Within our DFT code (r2SCAN), AlN doped to 10^16.2 cm⁻³ with magnesium, grown at 1250 °C in 10^0 bar of hydrogen with the anion chemical potential a fraction 1 of the way from the anion-poor to the anion-rich limit, and subsequently annealed at 1250 °C (remark: hydrogen from H2 or its compound with the anion, whichever gives it the lower chemical potential; an upper limit) is found to have a log₁₀ of the charge carried by compensating defects in e per cm³ of 12.

GaAs:Be (N_Be = 10^17.8 cm⁻³, T_growth = 600 °C, anion share = 0.6) was studied in HSE (33% exact exchange) defect energies in mass action (remark: an upper limit), where its log₁₀ of the charge carried by compensating defects in e per cm³ equals 12.

cubic BN doped with beryllium to a concentration of 10^18.5 cm⁻³ and grown at 1600 °C, anion share 1 and a hydrogen pressure of 10^0 bar was studied in our DFT code (r2SCAN) (remark: hydrogen from H2 or its compound with the anion, whichever gives it the lower chemical potential; an upper limit), where its log₁₀ of the charge carried by compensating defects in e per cm³ equals 12.

Within VASP (PBEsol), Ge with 5% Si, doped with 10^20.11 cm⁻³ Al, grown at 550 °C (remark: an upper limit) is found to have a log₁₀ of the charge carried by compensating defects in e per cm³ of 12.

Within our DFT code (r2SCAN), Cu2O:Li (N_Li = 10^19 cm⁻³, T_growth = 1100 °C, anion share = 0.55) is found to have a log₁₀ of the charge carried by compensating defects in e per cm³ of 17.31.

Within VASP (PBEsol with hybrid band edges), silicon grown at 850 °C with gallium and carbon doping concentrations of 10^15 and 10^19.2 cm⁻³ (remark: an upper limit) is found to have a log₁₀ of the charge carried by compensating defects in e per cm³ of 12.

GaAs:Zn (N_Zn = 10^17 cm⁻³, T_growth = 650 °C, anion share = 0.3) was studied in HSE (33% exact exchange) defect energies in mass action (remark: an upper limit), where its log₁₀ of the charge carried by compensating defects in e per cm³ equals 12.

Within our DFT code (r2SCAN), Ge with 25% Si, doped with 10^19.45 cm⁻³ In, grown at 425 °C (remark: an upper limit) is found to have a log₁₀ of the charge carried by compensating defects in e per cm³ of 12.